Calculated properties

Formula & Symmetry & Method & Bader volume averaged over Ti sites [Å^3] & Bader volume averaged over Ni sites [Å^3] & Bader volume averaged over B sites [Å^3] \\
\hline
Ti3Ni20B6 & Fm-3m & r2SCAN & 9.0 & 10.7 & 7.2 \\